Computed values

bare W(110), reaction HfCl4 → HfCl3* + Cl* at a full inhibitor layer of (dimethylamino)trimethylsilane (bound by SiMe3(NMe2) → SiC5H14N* + ½ H2; 2.0 per nm²), less one molecule per cell,, 1.48 nm² cell, gas at 10 Pa / transition-state theory on rev-vdW-DF2//r²SCAN+rVV10 (remark: not checked against measurements; the product can fall back, so it assumes a further step that takes 1 s; with estimated vibrations) / log10 of the net rate per site in s⁻¹, ignoring competing reactions (150 °C) -2.3 / log10 of the net rate per site in s⁻¹, ignoring competing reactions (250 °C) -1.7 / log10 of the net rate per site in s⁻¹, ignoring competing reactions (350 °C) -1.4
the gas-phase dissociation PbCl3 → PbCl2 + Cl / r²SCAN-D4//ωB97X-D3(BJ) (remark: not checked against measurements) / bond dissociation energy at 0 K 1.28 eV
InGaZnO₄ (amorphous, quench rate = 3 K/ps), O atom (bonded to 1 Ga and 3 Zn; 3.02 Å from the defect) at interstitial H (charge -1; as H on metal; nearest metals Zn at 1.6 Å, Zn at 1.9 Å, In at 2.5 Å, Zn at 2.7 Å and In at 2.8 Å) / HSE06 on r²SCAN geometries (remark: such values missed their lab check; a learned potential made the glass; usually not the lowest form at this charge; includes a lasting rearrangement of the glass) / quadrupole coupling C_Q of ¹⁷O -3.17 MHz
loss of one O atom from adsorbed OSiO to the Co/Si-terminated CoSi(100) surface, leaving SiO* and O* / harmonic transition-state theory on RPBE//rev-vdW-DF2 / log10 of the forward rate constant in s⁻¹ (200 °C) 2.9 / log10 of the forward rate constant in s⁻¹ (300 °C) 4.6 / log10 of the forward rate constant in s⁻¹ (400 °C) 5.9 / log10 of the backward rate constant in s⁻¹ (300 °C, per site at unit coverages) 10.1
a-HfO₂ (6.7 OH/nm²), reaction HfI4 → HfI4* (between the inhibitors) at a full inhibitor layer of (dimethylamino)trimethylsilane (bound by SiMe3(NMe2) + H* → SiC3H9* + C2H7N; 2.5 per nm²), less one molecule per cell,, in-plane cell area 1.19 nm² / HSE06-D3(BJ)//r²SCAN+rVV10 (remark: not checked against measurements; a higher saddle may lie on the way; a lower path may exist; one patch of a glass that a learned potential made; the top may be a constrained point on the way into the layer) / transition-state energy (relative to the separated reactants) -1.12 eV / activation barrier (from the adsorbed state) 0.85 eV
2H-moly disulfide (No. 194), substitutional Hf impurity at the Mo site (Hf_Mo), best-case growth conditions for incorporation, μ_Hf = -2.44 eV and μ_Mo = 0 eV with the elemental standard states as zero / r²SCAN+rVV10 with HSE06 band edges (remark: the defect may not keep this charge in a larger cell; not checked against measurements) / formation energy with Fermi level at valence band top (charge +1) 2.39 eV
HfO2/SiO2 on Si(001) (model 2), Hf atom (bonded to 6 O at 1.99 to 2.15 Å; 4.2 Å into the amorphous HfO2 from the SiO2/HfO2 interface nearest the channel's upper face) in a stack / HSE06 ΔSCF (remark: atoms' shifts narrowly missed their lab check; one small model of the interface; a final state kept from drawing electrons into an empty level; the frozen core made Hf's shifts 21% too large in test molecules) / core-level Hf 4f binding-energy shift (relative to the mean line inside the amorphous HfO2) -0.26 eV
initially unpassivated copper (111) surface with nitrogen adsorbed to an areal density of 18.2 atoms/nm², reaction NH3(g) → N(surface) + 3/2 H2(g), 0.66 nm² slab cell / r²SCAN+rVV10 (remark: this method missed its lab check; a rebuilt layer, which a real surface needn't reach) / mean reaction energy (from zero up to this coverage) 2.06 eV
single Sn adatom on a free-standing h-BN monolayer containing a divacancy / RPBE on r²SCAN+rVV10 geometries (remark: the same calculation in r2SCAN+rVV10 missed its lab check) / binding energy (at its deepest site, against the free atom, positive if bound) 5.96 eV / energy relative to the free atom (at the transition state for passing through) -4.35 eV / energy relative to an adatom on the pristine sheet (at its deepest site) -5.91 eV / energy relative to an adatom on the pristine sheet (at the transition state for passing through) -4.31 eV
Mo(110) surface reaction step MoO₂Br₂(s) + SiH₃(s) → MoO₂Br(s) + SiH₃Br(s), with (s) denoting an adsorbed surface species / rev-vdW-DF2 (remark: this method puts whole depositions too far uphill) / reaction energy (each species adsorbed separately) 1.00 eV
amorphous In-Ga-Zn oxide (In:Ga:Zn = 5:1:6), Ga atom (bonded to 5 O; 3.75 Å from the defect) at an O vacancy holding one H (charge -1; as H on metal; the missing O was bonded to 2 In and 2 Zn; nearest metals Zn at 2.0 Å, Zn at 2.1 Å, In at 2.1 Å, In at 2.3 Å and In at 3.7 Å) / HSE06 on r²SCAN geometries (remark: such values missed their lab check; a learned potential made the glass; metals trap two of the electrons, and in HSE06 such forms are almost never as stable as charge +1; includes a lasting rearrangement of the glass; the sign means little, as η is near 1) / quadrupole coupling C_Q of ⁷¹Ga -15.8 MHz
gaseous VCl3(NEt2) / PBE0-D3(BJ) / V-Cl distance (centre to ligand) 2.160 Å / V-N distance (centre to ligand) 1.782 Å / intrinsic atomic orbital charge on the central V 1.19 e / Bader charge on the central V 1.87 e